Relaxed structures from a DFT study of these cases:
- a regular As-As bond with added Cl near the interface of Al2O3 on As-terminated In0.5Ga0.5As(001)
- a regular As-As bond near the interface of Al2O3 on As-terminated In0.5Ga0.5As(001)

They can include metastable forms and reference structures, such as a clean host or a free molecule. Learned potentials proposed many of the starting structures, and made any amorphous part.

A periodic cell (Al58As56ClGa24H4In24O81, net moment 1 μB), relaxed in r2SCAN:
248
Lattice="11.849 0 0 0 11.7451 0 -0.5169 -0.4714 31.2563" pbc="T T T"
As 0.927 0.746 0.237
As 7.948 2.093 0.221
As 4.151 4.723 0.215
As 8.117 7.74 0.271
As 10.664 4.862 0.406
H 5.255 5.754 0.395
As 0.688 6.523 0.491
As 9.602 9.705 0.639
As 3.486 9.38 0.657
In 11.814 2.779 1.558
In 5.811 8.733 1.555
Ga 2.664 11.497 1.605
Ga 8.528 0.024 1.725
In 5.738 2.962 1.664
Ga 2.635 5.735 1.901
Ga 9.018 5.954 1.866
In 11.706 8.63 1.872
As 4.125 1.33 3.005
As 10.089 1.406 3.097
As 7.401 4.429 3.106
As 4.197 7.212 3.182
As 7.266 10.194 3.207
As 1.431 4.133 3.296
As 1.404 10.154 3.295
As 10.156 7.307 3.51
In 5.668 -0.058 4.63
Ga 8.702 2.849 4.564
In 11.598 11.643 4.649
Ga 2.868 2.743 4.663
In 5.735 5.735 4.678
Ga 2.817 8.665 4.662
In 11.735 5.665 4.769
Ga 8.669 8.771 4.753
As 1.44 1.311 6.111
As 7.336 1.383 6.069
As 10.037 4.247 6.148
As 7.312 7.238 6.149
As 4.13 10.181 6.132
As 4.19 4.222 6.151
As 1.47 7.211 6.157
As 10.055 10.202 6.186
Ga 8.684 -0.07 7.575
In 5.785 2.795 7.635
In 11.697 2.795 7.572
Ga 2.819 5.727 7.571
Ga 8.695 5.765 7.595
In 5.729 8.717 7.6
In 11.679 8.684 7.598
Ga 2.77 11.614 7.621
As 10.08 1.347 9.036
As 1.434 4.295 9.028
As 4.16 7.194 9.038
As 7.338 10.192 9.04
As 4.158 1.338 9.093
As 7.349 4.305 9.096
As 10.064 7.226 9.073
As 1.411 10.15 9.097
In 11.649 -0.106 10.543
Ga 8.751 2.817 10.495
Ga 2.8 2.863 10.507
In 11.671 5.73 10.511
Ga 2.797 8.636 10.495
Ga 8.674 8.717 10.512
In 5.778 -0.121 10.559
In 5.721 5.761 10.561
As 1.394 1.444 11.945
As 4.189 10.075 11.942
As 7.402 1.382 11.986
As 10.111 4.233 11.993
As 1.444 7.164 11.976
As 7.317 7.245 12.004
As 10.025 10.184 12
As 4.143 4.29 12.061
Ga 2.817 -0.091 13.216
In -0.207 8.641 13.339
Ga 8.673 5.689 13.361
Ga 8.729 -0.049 13.512
In 5.839 2.85 13.475
In -0.128 2.864 13.573
Ga 2.759 5.744 13.551
In 5.718 8.653 13.56
As 1.357 10.29 14.601
As 4.215 1.238 14.714
As 10.089 7.1 14.764
As 7.336 10.242 14.941
As 7.368 4.357 14.98
As 10.126 1.416 15.089
As 4.067 7.208 15.052
As 1.43 4.276 15.177
Ga 8.662 8.563 16.136
Ga 2.702 9.01 16.165
Ga 2.951 2.564 16.315
In 5.607 -0.175 16.447
In -0.001 -0.093 16.397
Ga 8.734 2.949 16.515
In 11.491 5.759 16.548
In 5.672 5.677 16.579
As 0.625 8.078 17.429
As 10.562 9.597 17.417
As 7.429 7.243 17.664
H 8.468 0.323 17.772
As 2.127 0.612 17.83
As 7.355 1.355 17.815
As 4.653 3.434 17.791
As 3.708 10.429 17.903
As 10.061 4.409 18.282
Cl 3.286 6.858 18.456
H 0.834 8.112 18.922
Al 3.179 4.749 19.024
O 1.517 4.634 19.735
O 9.673 11.353 19.743
Al 8.561 5.803 19.832
O 0.027 1.847 19.919
Al -0.022 3.656 19.852
Al 6.861 7.872 19.936
O 6.789 5.918 19.984
O 6.839 9.669 20.097
Al 1.586 0.969 20.227
O 4.617 0.461 20.284
Al 7.437 1.765 20.289
Al 10.413 0.962 20.484
O 9.158 2.26 20.486
O 8.735 7.533 20.483
Al 8.319 10.623 20.501
Al 4.414 2.089 20.716
O 6.071 2.849 20.698
O 3.865 5.107 20.696
Al 5.644 10.918 20.73
O 7.186 0.158 21.02
O 2.621 2.242 20.952
Al 5.438 5.813 21.05
Al 2.15 5.753 21.151
O 5.417 7.592 21.166
O 1.062 -0.296 21.259
O 11.183 3.788 21.544
O 8.755 4.964 21.515
O 2.618 7.45 21.527
O 0.391 6.315 21.642
Al 9.798 8.219 21.748
Al 9.349 3.325 21.933
O -0.349 8.815 21.93
O 9.072 9.845 21.908
O 4.687 10.093 22.041
Al 4.08 8.359 22.077
O 10.478 0.687 22.28
Al 0.606 10.313 22.434
O 4.431 2.693 22.527
Al 6.159 3.334 22.461
O 1.944 4.635 22.547
O 6.254 5.139 22.514
Al 1.053 7.767 22.465
O 7.778 2.528 22.568
Al 0.163 4.904 22.643
Al 2.643 3.024 22.662
Al 7.966 5.859 22.888
O 9.277 7.126 23.055
O 1.908 9.339 23.088
Al 9.701 10.842 23.226
Al 11.343 1.784 23.387
O 1.18 2.309 23.384
O 10.067 2.987 23.623
Al 4.771 10.99 23.624
O 5.876 0.741 23.754
O 4.093 7.723 23.77
O 11.377 10.725 23.858
O 8.447 0.014 24.02
Al 7.461 1.493 23.997
O 3.514 0.516 24.135
O 1.219 7.23 24.165
O 6.161 3.125 24.325
O 11.426 5.117 24.324
O 7.076 7.004 24.307
Al 4.619 1.957 24.423
O 8.328 4.826 24.353
O 6.108 10.002 24.393
O 9.017 9.411 24.549
O 3.186 3.251 24.638
Al 2.563 8.524 24.616
Al 8.77 7.684 24.68
Al 5.376 7.163 24.826
Al 9.94 4.256 24.879
O 3.736 9.963 24.877
Al 7.693 10.444 24.983
O -0.17 1.421 25.121
Al 6.679 4.662 25.062
Al 1.491 2.391 25.231
O 5.086 5.451 25.266
Al -0.174 -0.304 25.446
Al 0.825 5.955 25.375
Al 2.99 -0.302 25.686
O 7.92 1.664 25.791
Al 3.589 4.576 25.802
O 2.503 5.893 25.982
O 9.55 6.941 26.009
Al 5.293 9.84 26.015
O 1.325 10.731 25.959
O 0.973 3.739 26.231
O 2.413 1.292 26.303
O 4.932 1.974 26.26
O 5.308 8.082 26.348
O 9.865 3.44 26.433
O 2.225 8.431 26.37
O 10.257 -0.049 26.508
Al 9.562 1.635 26.569
O 7.084 10.253 26.62
Al 6.565 2.347 26.716
O 6.831 4.113 26.72
O 0.302 6.646 26.947
O 4.391 11.115 26.893
Al 10.606 7.507 27.255
O 11.144 9.206 27.3
Al 1.127 9.542 27.378
Al 3.497 2.02 27.53
O 3.487 3.836 27.464
Al 2.151 6.966 27.504
Al 1.11 3.659 27.985
Al 10.594 10.771 28.023
Al 5.208 7.611 28.08
O 9.39 1.912 28.348
Al 9.691 3.692 28.271
Al 6.761 4.832 28.327
O 3.837 6.522 28.291
Al 7.659 10.019 28.288
O 6.9 2.025 28.39
O 6.591 6.565 28.439
O 8.364 8.467 28.416
O 0.434 11.11 28.397
O 1.828 2.121 28.621
O 11.347 4.097 28.675
O 1.69 5.273 28.73
O 1.761 8.427 28.701
Al 4.734 11.22 28.656
O 8.466 4.89 28.757
O 4.699 9.156 28.802
O 9.029 11.098 28.763
O 4.441 1.334 28.908
O 10.328 6.751 28.857
Al 3.623 4.875 28.982
O 6.524 11.186 29.03
Al 8.43 6.847 29.096
Al 8.004 0.818 29.182
O 5.425 4.087 29.201
O 2.953 11.03 29.187
Al 1.529 0.453 29.348
Al -0.091 5.723 29.342
Al 3.053 9.27 29.6
Al 5.679 2.346 29.67
H 9.506 9.421 30.464

A periodic cell (Al58As56ClGa24H4In24O81, charge -1), relaxed in r2SCAN:
248
Lattice="11.849 0 0 0 11.7451 0 -0.5169 -0.4714 31.2563" pbc="T T T"
As 7.986 2.123 0.144
As 0.899 0.714 0.236
As 4.177 4.739 0.217
As 8.13 7.758 0.267
As 10.674 4.871 0.418
H 5.275 5.776 0.393
As 0.699 6.532 0.513
As 9.624 9.715 0.627
As 3.463 9.362 0.668
In 11.819 2.771 1.549
In 5.776 2.956 1.62
In 5.807 8.747 1.552
Ga 2.659 11.492 1.604
Ga 8.545 0.047 1.681
Ga 2.657 5.736 1.902
Ga 9.026 5.956 1.872
In 11.715 8.637 1.886
As 4.149 1.328 2.977
As 10.097 1.403 3.092
As 7.414 4.419 3.1
As 4.216 7.209 3.188
As 7.292 10.203 3.183
As 1.451 4.121 3.283
As 1.415 10.153 3.31
As 10.166 7.304 3.514
In 5.683 -0.066 4.613
Ga 8.715 2.84 4.566
Ga 2.891 2.73 4.65
In 5.751 5.722 4.678
Ga 2.833 8.657 4.67
In 11.601 11.638 4.656
In 11.752 5.65 4.76
Ga 8.679 8.767 4.752
As 1.463 1.297 6.104
As 7.352 1.365 6.064
As 4.211 4.201 6.147
As 10.06 4.23 6.144
As 7.332 7.223 6.146
As 4.158 10.169 6.128
As 1.488 7.19 6.153
As 10.071 10.184 6.191
Ga 8.699 -0.09 7.579
In 5.805 2.773 7.639
In 11.721 2.777 7.574
Ga 2.839 5.704 7.573
Ga 8.72 5.746 7.597
In 5.751 8.7 7.604
In 11.701 8.66 7.606
Ga 2.792 11.594 7.62
As 10.107 1.318 9.031
As 1.461 4.269 9.032
As 4.185 7.169 9.033
As 7.363 10.169 9.046
As 4.185 1.307 9.094
As 7.38 4.277 9.093
As 10.093 7.195 9.081
As 1.442 10.122 9.097
In 11.671 -0.142 10.546
Ga 2.826 2.828 10.514
Ga 8.781 2.783 10.501
In -0.151 5.693 10.531
Ga 2.83 8.606 10.508
Ga 8.705 8.693 10.523
In 5.797 -0.155 10.576
In 5.75 5.735 10.558
As 1.427 1.395 11.944
As 7.429 1.348 11.991
As 10.145 4.177 12.001
As 1.482 7.129 11.98
As 7.347 7.211 11.998
As 4.226 10.034 11.964
As 10.057 10.152 12.01
As 4.181 4.253 12.053
Ga 2.838 -0.14 13.239
Ga 8.718 5.66 13.356
In -0.163 8.608 13.355
Ga 8.746 -0.086 13.534
In 5.87 2.817 13.488
In -0.099 2.789 13.59
Ga 2.806 5.703 13.554
In 5.777 8.617 13.59
As 1.382 10.256 14.63
As 4.244 1.204 14.72
As 10.109 7.068 14.74
As 7.412 4.324 14.978
As 7.411 10.17 14.978
As 10.173 1.332 15.112
As 4.115 7.162 15.061
As 1.482 4.215 15.153
Ga 8.896 8.607 16.224
Ga 2.715 8.946 16.186
Ga 2.962 2.494 16.345
In 5.639 -0.237 16.426
Ga 8.796 2.913 16.495
In 11.557 5.735 16.47
In -0.094 11.419 16.476
In 5.748 5.657 16.606
As 0.668 8.009 17.421
As 7.482 7.29 17.663
H 8.466 0.307 17.773
As 2.102 0.551 17.811
As 7.358 1.346 17.779
As 4.648 3.408 17.826
As 10.6 9.477 17.806
As 3.732 10.409 17.905
As 10.108 4.431 18.222
Cl 3.502 6.902 18.498
H 1.003 7.835 18.878
Al 3.228 4.802 19.031
O 1.56 4.691 19.727
Al 8.568 5.873 19.705
O 9.647 -0.293 19.805
O 0.045 1.908 19.824
Al 0.017 3.717 19.806
Al 6.864 7.889 19.943
O 6.796 5.936 19.987
O 6.822 9.692 20.091
Al 1.571 0.983 20.188
Al 7.424 1.784 20.23
O 4.599 0.497 20.301
Al 10.415 1.096 20.402
O 9.124 2.34 20.428
O 8.705 7.572 20.518
Al 8.296 10.65 20.47
Al 4.401 2.131 20.72
O 6.085 2.856 20.733
O 3.883 5.103 20.733
Al 5.624 10.946 20.716
O 7.173 0.188 21.006
O 2.594 2.222 20.998
Al 5.452 5.827 21.053
O 0.919 -0.248 21.205
Al 2.172 5.733 21.194
O 5.436 7.604 21.204
O 8.83 4.958 21.387
O 11.239 3.767 21.513
O 2.633 7.446 21.538
O 0.415 6.305 21.667
Al 9.724 8.273 21.812
Al 9.38 3.337 21.917
O 11.459 8.803 21.943
O 9.054 9.93 21.932
O 4.692 10.118 22.045
Al 4.09 8.378 22.091
O 10.417 0.945 22.249
Al 1.051 7.791 22.43
Al 0.573 10.321 22.374
O 4.426 2.723 22.545
Al 6.183 3.323 22.5
O 6.297 5.15 22.503
O 7.83 2.539 22.611
O 1.935 4.591 22.569
Al 2.628 2.979 22.708
Al 0.158 4.89 22.654
Al 8.027 5.761 22.723
O 1.907 9.401 23.017
Al 9.732 11.168 22.977
O 9.081 7.162 23.071
Al 11.298 1.951 23.44
O 1.172 2.241 23.479
O 10.122 3.221 23.631
Al 4.796 11.031 23.622
O 5.902 0.79 23.75
O 11.307 10.828 23.735
O 4.058 7.765 23.792
O 8.466 -0.067 24.031
Al 7.511 1.462 23.998
O 3.541 0.559 24.144
O 1.211 7.358 24.152
O 8.327 4.874 24.252
O -0.354 5.215 24.333
Al 4.643 2.006 24.436
O 6.15 3.212 24.352
O 6.11 10.027 24.399
Al 2.536 8.619 24.59
O 3.144 3.234 24.666
O 6.937 6.824 24.677
Al 8.645 7.466 24.806
O 8.933 9.145 24.879
O 3.726 10.009 24.855
Al 9.928 4.533 24.966
Al 6.647 4.871 25
Al 5.218 7.153 24.952
Al 7.737 10.335 25.009
O -0.4 1.474 25.177
Al 1.498 2.396 25.288
O 4.938 5.434 25.282
Al 0.813 6.122 25.349
Al -0.265 -0.311 25.377
Al 2.968 -0.286 25.668
O 8.005 1.734 25.721
Al 3.499 4.561 25.83
O 1.262 10.741 25.862
O 2.441 5.904 25.996
O 9.644 6.588 25.957
Al 5.286 9.885 26.02
O 2.393 1.271 26.334
O 4.952 2.009 26.265
O 0.953 3.668 26.309
Al 9.711 1.692 26.437
O 9.865 3.546 26.422
O 5.193 8.142 26.413
O 2.21 8.462 26.351
O 10.207 -0.113 26.477
Al 6.62 2.46 26.593
O 7.03 10.291 26.636
O 6.846 4.233 26.656
O 4.341 11.122 26.908
O 0.3 6.694 26.955
Al 10.557 7.457 27.237
O 11.115 9.163 27.273
Al 1.088 9.544 27.34
Al 3.515 2.01 27.538
O 3.449 3.827 27.49
Al 2.128 6.992 27.516
Al 1.094 3.635 28.043
Al 10.573 10.74 27.977
Al 5.166 7.643 28.131
Al 9.678 3.708 28.229
O 9.448 1.907 28.25
O 6.939 2.063 28.279
Al 6.749 4.876 28.286
O 3.805 6.533 28.307
O 8.402 8.439 28.318
Al 7.662 10.01 28.269
O 0.424 11.088 28.355
O 6.563 6.606 28.467
O 1.83 2.1 28.661
O 11.326 4.084 28.717
O 1.75 8.458 28.686
Al 4.736 11.222 28.668
O 8.446 4.902 28.759
O 1.665 5.267 28.762
O 9.033 11.079 28.755
O 4.472 1.337 28.905
O 10.319 6.735 28.861
O 4.682 9.183 28.868
Al 3.607 4.877 28.99
O 6.532 11.19 29.021
Al 8.048 0.848 29.067
Al 8.424 6.851 29.11
O 5.431 4.096 29.163
O 2.946 11.056 29.22
Al 1.503 0.436 29.345
Al -0.109 5.707 29.376
Al 5.743 2.355 29.583
Al 3.019 9.298 29.617
H 9.545 9.411 30.454

A periodic cell (Al58As56ClGa24H4In24O81, charge -1), relaxed in r2SCAN:
248
Lattice="11.849 0 0 0 11.7451 0 -0.5169 -0.4714 31.2563" pbc="T T T"
As 7.955 2.142 0.18
As 4.168 4.741 0.202
As 0.926 0.751 0.258
As 8.13 7.766 0.278
As 10.664 4.861 0.391
H 5.269 5.774 0.383
As 0.686 6.526 0.464
As 9.625 9.726 0.635
As 3.487 9.392 0.682
In 11.819 2.793 1.567
In 5.758 2.967 1.649
In 5.819 8.748 1.571
Ga 2.668 11.51 1.628
Ga 8.547 0.045 1.713
Ga 2.64 5.748 1.883
Ga 9.033 5.955 1.864
In 11.727 8.628 1.867
As 4.147 1.338 3.002
As 10.099 1.414 3.099
As 7.413 4.432 3.104
As 4.211 7.208 3.18
As 7.293 10.207 3.204
As 1.452 4.143 3.289
As 1.411 10.153 3.306
As 10.175 7.307 3.504
In 5.688 -0.056 4.633
Ga 8.713 2.85 4.572
Ga 2.886 2.746 4.663
In 5.748 5.732 4.683
Ga 2.834 8.661 4.668
In 11.604 11.64 4.66
In 11.754 5.665 4.772
Ga 8.691 8.767 4.758
As 1.462 1.304 6.105
As 7.358 1.376 6.074
As 10.063 4.237 6.147
As 7.337 7.229 6.147
As 4.156 10.173 6.129
As 4.214 4.211 6.155
As 1.495 7.201 6.16
As 10.078 10.187 6.196
Ga 8.706 -0.085 7.587
In 5.809 2.783 7.648
In 11.721 2.783 7.58
Ga 2.843 5.715 7.583
Ga 8.722 5.75 7.603
In 5.758 8.71 7.605
In 11.709 8.667 7.617
Ga 2.793 11.602 7.623
As 10.112 1.323 9.038
As 1.46 4.277 9.033
As 4.198 7.179 9.036
As 7.368 10.175 9.048
As 4.187 1.314 9.094
As 7.385 4.284 9.1
As 10.096 7.198 9.082
As 1.452 10.13 9.103
Ga 2.829 2.838 10.514
Ga 8.786 2.788 10.511
In -0.153 5.695 10.54
Ga 2.848 8.619 10.514
Ga 8.71 8.694 10.527
In -0.176 -0.142 10.554
In 5.801 -0.147 10.577
In 5.76 5.747 10.568
As 1.433 1.399 11.938
As 7.433 1.348 11.993
As 10.139 4.187 12.014
As 4.186 4.264 12.049
As 1.494 7.137 11.967
As 7.361 7.216 12.01
As 4.246 10.043 11.976
As 10.059 10.147 12.013
Ga 2.85 -0.125 13.24
In -0.15 8.603 13.35
Ga 8.716 5.666 13.394
Ga 8.741 -0.095 13.539
In 5.884 2.836 13.481
Ga 2.808 5.715 13.549
In -0.101 2.783 13.583
In 5.809 8.633 13.607
As 1.391 10.26 14.613
As 4.257 1.228 14.713
As 10.154 7.057 14.759
As 7.381 4.342 15.004
As 7.447 10.159 15.024
As 10.157 1.328 15.093
As 1.485 4.222 15.119
As 4.114 7.191 15.053
Ga 2.731 8.965 16.173
Ga 2.98 2.559 16.315
Ga 8.994 8.605 16.27
In 5.627 -0.232 16.418
In -0.108 11.409 16.436
Ga 8.784 2.907 16.483
In 11.568 5.681 16.499
In 5.737 5.763 16.635
As 0.782 7.927 17.414
H 8.443 0.292 17.726
As 2.058 0.644 17.735
As 7.58 7.279 17.679
As 7.347 1.339 17.766
As 4.604 3.553 17.813
As 10.744 9.45 17.857
As 3.66 10.495 17.88
As 10.039 4.373 18.189
Cl 4.219 7.5 18.702
H 1.211 7.75 18.853
Al 3.032 4.022 19.486
Al 8.565 5.971 19.688
Al 6.231 7.89 19.653
O 9.537 11.369 19.745
Al -0.148 3.658 19.827
O 1.397 4.666 19.783
O 0.02 1.843 19.947
Al 1.633 1.014 20.132
O 6.777 6.149 20.119
O 6.687 9.599 20.065
Al 7.468 1.663 20.216
O 4.492 0.405 20.349
O 9.378 7.378 20.283
Al 10.392 0.914 20.464
O 9.154 2.208 20.507
Al 8.239 10.5 20.47
O 2.729 2.5 20.643
O 6.134 2.756 20.74
O 3.79 5.124 20.73
Al 5.565 10.876 20.745
Al 4.503 2.029 20.753
O 7.122 0.081 20.995
Al 2.066 5.839 21.107
Al 5.367 5.873 21.123
O 1.238 -0.17 21.323
O 8.708 4.878 21.372
O 5.272 7.613 21.362
O 11.152 3.806 21.541
O 2.528 7.504 21.509
O 0.314 6.378 21.695
Al 9.91 8.17 21.669
Al 9.337 3.305 21.914
O -0.302 8.921 21.936
O 9.054 9.763 21.867
O 4.633 10.126 22.1
O 10.546 0.605 22.246
Al 3.934 8.428 22.174
Al 0.672 10.396 22.424
O 4.404 2.682 22.509
Al 6.196 3.304 22.493
O 6.246 5.115 22.519
Al 1.017 7.829 22.485
O 7.812 2.519 22.638
O 1.922 4.742 22.552
Al 0.127 4.928 22.636
Al 8.004 5.766 22.707
Al 2.692 3.194 22.752
O 9.12 7.142 22.976
O 1.981 9.39 23.068
Al 9.716 10.743 23.191
Al 11.411 1.768 23.296
O 1.236 2.358 23.285
O 10.122 2.947 23.601
Al 4.764 11.03 23.651
O 5.891 0.781 23.772
O 3.981 7.744 23.855
O 11.387 10.671 23.868
O 8.482 -0.049 24.011
Al 7.517 1.433 23.994
O 3.531 0.562 24.178
O 8.366 4.824 24.237
O 1.115 7.381 24.211
O 6.117 3.215 24.346
O 11.413 5.148 24.327
O 6.092 10.02 24.406
Al 4.639 2.002 24.452
O 6.979 6.852 24.545
O 8.981 9.325 24.537
O 3.167 3.293 24.62
Al 8.693 7.591 24.662
Al 2.516 8.604 24.668
Al 9.937 4.232 24.834
Al 5.257 7.178 24.91
O 3.729 10.008 24.918
O -0.052 1.371 25.001
Al 6.663 4.863 24.973
Al 7.7 10.395 24.972
Al 1.499 2.372 25.205
O 4.967 5.468 25.294
Al -0.16 -0.309 25.421
Al 0.728 6.094 25.379
Al 2.998 -0.265 25.723
O 7.915 1.682 25.765
Al 3.499 4.61 25.819
O 2.392 5.913 25.986
O 9.562 6.934 25.987
Al 5.292 9.882 26.036
O 1.336 10.742 25.975
O 0.956 3.67 26.24
O 2.422 1.317 26.328
O 4.918 2.046 26.275
O 9.854 3.451 26.41
O 5.249 8.138 26.399
O 2.21 8.454 26.417
O 10.298 0.036 26.5
Al 9.523 1.669 26.582
Al 6.566 2.479 26.625
O 6.86 4.24 26.642
O 7.092 10.261 26.616
O 4.404 11.159 26.922
O 0.246 6.708 26.997
Al 10.528 7.576 27.276
O 11.122 9.264 27.299
Al 1.112 9.571 27.41
O 3.43 3.866 27.477
Al 2.112 6.984 27.535
Al 3.495 2.052 27.552
Al 1.108 3.669 27.98
Al 10.602 10.84 28.016
Al 5.176 7.658 28.119
O 6.893 2.087 28.308
Al 9.679 3.737 28.254
Al 6.756 4.906 28.267
O 3.814 6.554 28.293
Al 7.677 10.045 28.277
O 9.376 1.956 28.352
O 8.41 8.494 28.384
O 0.44 11.143 28.414
O 6.578 6.634 28.46
O 1.828 2.145 28.655
O 11.336 4.135 28.652
O 8.451 4.935 28.738
O 1.673 5.313 28.719
O 1.739 8.464 28.74
O 9.027 11.149 28.731
Al 4.737 11.257 28.683
O 4.449 1.373 28.923
O 10.301 6.791 28.877
O 4.688 9.2 28.853
Al 3.615 4.906 28.983
O 6.535 11.218 29.016
Al 7.975 0.866 29.139
O 5.425 4.141 29.142
Al 8.42 6.884 29.118
O 2.955 11.071 29.215
Al -0.101 5.769 29.298
Al 1.529 0.486 29.377
Al 5.705 2.408 29.618
Al 3.036 9.311 29.633
H 9.528 9.436 30.458
